Simulation summary

Q: What does DFT (r2SCAN) give for LaTh3Al8 (space group P6/mmm)?
A: The calculated energy gap is 0.00 eV.

Q: What does G0W0 with spin-orbit coupling give for Sr4Ti3GeO12 (space group R-3m)?
A: The calculated energy gap is 4.04 eV.

Task: estimate the DFT (r2SCAN) result for γ-TiAl (space group P4/mmm).
Answer: G-modulus 77 GPa and modulus of elasticity in tension 189 GPa
Experiment gives TiAl (L1_0 (gamma), P4/mmm) a Young's modulus of 174.1 GPa (polycrystal, 298 K, single-phase, composition off-stoichiometric, electropolished, tensile test). Experiment gives TiAl (γ, P4/mmm) a shear modulus of 75.7 GPa (298 K).

Q: What does r2SCAN+rVV10 give for α-GaGeTe?
A: The B_0 is 33 GPa.

Task: estimate the DFT (LDA) result for a TlScHf2N2(0001) slab (space group P6_3/mmc).
Answer: specific surface energy 1.99 J/m²

Q: What does DFT (r2SCAN) give for Zr2Co3Al (space group P4332)?
A: The mean atomic volume is 14.7 Å3/atom.

Q: What does hybrid DFT (HSE06) give for MgBeSi2P4 (space group Pc)?
A: The calculated direct band gap is 2.40 eV, the ρ_calc is 2.37 g/cc and the E_compound − E_competing phases is 44 meV per atom.

Task: estimate the DFT (r2SCAN) result for Li2Mg3Mo5N10 (space group R3m).
Answer: mean atomic volume 9.6 Å3/atom